the transition state of the gas-phase ligand exchange MoO2(acac)2 + AlCl3 → MoO2(acac)Cl + Al(acac)Cl2, singlet path; acac: acetylacetonate
functional: ωB97X-D3(BJ)
Al-O distance (forming bond): 1.83 Å
Al-O Mayer bond order (forming bond): 1.42

the product complex of the gas-phase ligand exchange Rh(C2H4)2(acac) + AlCl3 → Rh(C2H4)2Cl + Al(acac)Cl2, singlet; acac: acetylacetonate
functional: ωB97X-D3(BJ)
Al-O distance (bond that the reaction forms): 1.82 Å
Al-O Mayer bond order (bond that the reaction forms): 1.50